DFT results

At the rev-vdW-DF2 level, orthorhombic Pt<sub>3</sub>Ti<sub>3</sub>Sc<sub>2</sub>Y (No. 38) (remark: doubtful: it includes the strain energy of another functional's geometry) shows a mixing enthalpy with respect to P-62m ScTiPt and P-62m YTiPt of 4.627 meV/atom.